compound & space group & case & functional & HSE06-calculated migration energy E$_m$ of Li_i along the easiest route [eV] \\
\hline
V3(BO3)2 & Pnnm & ion: Li, by: interstitial, directions: 1 & HSE06 (on a learned potential's structures, which DFT didn't relax again where its forces were small, with any size correction from that potential's own relaxations, and in HSE06's lattice) & 1.29 \\